At the LDA level, Ga2AlP2N [Cm, #8] shows a longitudinal sound speed in the polycrystalline material of 6.978 km s⁻¹, a transverse sound velocity vt of the polycrystalline aggregate of 3.886 km s⁻¹ and a ΘD (elastic) of 504.8 K.
According to PBEsol, AgAl3As2Se2 [P-4m2, #115] has a conduction-band effective mass of 0.12 m₀.
According to HSE06, AgCuSn4 [P4/mmm, #123] has a lowest Γ-point phonon frequency excluding acoustic modes (imaginary reported as negative) of 40.82 cm^-1.
At the r²SCAN level, Hf2V3Pt [R-3m, #166] (+0.75% uniaxial deformation along [0001]) shows a calculated VBM–CBM gap of 0.00 eV.
At the PBEsol level, LaAgAlSi2 [I4mm, #107] shows a ρλ product along [001] of 42.18 10⁻¹⁶ Ω m².
According to mBEEF, MgBe2ZnSe3S [Cm, #8] has a heat of formation of -0.98 eV/atom.
At the r²SCAN level, WRuAl2 [I4/mmm] (on the lattice of WRuNi2) shows a mean distance to the closest neighbouring atom of 2.573 Å and a mean distance d_avg of the 12 nearest atoms from the Al site of 2.605 Å.
According to PBEsol, InGa3P3Sb [P3m1] (+1.6% biaxial strain in the (11-20) plane) has an atomic volume of 24.0 Å3/atom.